Task: estimate the AM05 result for Pd₉Al₂In [Immm] (remark: doubtful: it includes the strain energy of another functional's geometry).
Answer: heat of formation -0.6 eV per atom

Q: What does DSH give for Sr₆S₅Se [C2/m] (+1.5% biaxial strain in the (001) plane)?
A: The theoretical smallest direct gap is 4.686 eV.

Task: estimate the r2SCAN+D3(BJ)-ATM result for CuAl₃P₂Se₂ [P4̄m2] (remark: without LO-TO splitting).
Answer: highest optical phonon frequency at Γ 459 cm^-1

Task: estimate the GLLB-SC result for ordered Mg₀.₅Zn₀.₅O [P6₃mc].
Answer: theoretical Eg 3.9 eV
As measured, Mg0.5Zn0.5O (alloy) has a band gap of 4.5 eV (film, metastable solid solution).